Simulation summary

When CsNaCrN2 (C2/m) is calculated with r2SCAN, the cell volume per atom is 18.4 Å3/atom.